First-principles data

At the PBEsol on HSE06 geometries level, the V_O defect in theta-aluminium oxide (space group C2/m, #12) (charge +1, spin 1/2, on the O site with 3 Al at a mean 1.83 Å, about Cs symmetry, nucleus: Al with 5 O at 1.84 to 1.97 Å, 3.43 Å from the atom with the most spin, mean of 2 alike) (remark: this charge is never the stable one) shows an aluminum-27 nuclear quadrupole coupling eQV_zz/h of 8.06 MHz and an atomic spin population (Voronoi partitioning) of 0.120 electrons.
At the r²SCAN level, interstitial Co in tetragonal BaTiO3 (space group P4mm) (remark: the perfect host is probably unstable at 0 K; this charge state isn't settled) shows a shortest Co–O separation, defect charge +4 of 1.77 angstrom, a shortest Co–O separation, defect charge +3 of 1.82 angstrom, a shortest Co–O separation, defect charge +2 of 1.85 angstrom and a shortest Co–O separation, defect charge +1 of 1.92 angstrom.
At the optB88-vdW//r2SCAN+rVV10 level, HfI4 adsorbed on a full inhibitor layer of pyridine (bound by pyridine → C5H4N* + ½ H2; 4.7 per nm²), less one molecule per cell, on clean Cu(111) surface (slab cell with a surface area of 1.48 nm²) (remark: not checked against measurements; the inhibitors move aside, over an unknown barrier) shows a molecular adsorption energy (negative if bound) of -1.22 eV.
At the RPBE//r2SCAN+rVV10 level, the reaction HfCl2* + 2 F* → HfF2Cl2(g) at the added Hf atom (originally bonded to 6 F) on HfF4(100) with one added HfF4 unit (A = 1.52 nm² per surface cell) (remark: not checked against measurements) shows an E_des of the etch product of -0.90 eV.